At the ωB97M-V//ωB97X-D3(BJ) level, the gas-phase dissociation AlMe(NH2)2⁺ → AlMe(NH2)⁺ + NH2 (remark: not checked against measurements) shows an energy change on dissociation at 0 K of 1.99 eV.
At the ωB97M-V//ωB97X-D3(BJ) level, the gas-phase dissociation InMe(SiMe3)⁺ → In(SiMe3) + CH3⁺ (remark: not checked against measurements) shows an energy change on dissociation at 0 K of 5.86 eV.
According to ωB97M-V//ωB97X-D3(BJ), the gas-phase dissociation CF2ClBr⁻ → CF2Br⁻ + Cl (remark: not checked against measurements) has an energy change on dissociation at 0 K of 2.18 eV.
According to ωB97M-V//ωB97X-D3(BJ), the gas-phase dissociation InH(OiPr)⁺ → In(OiPr)⁺ + H (remark: not checked against measurements) has an energy change on dissociation at 0 K of 2.40 eV.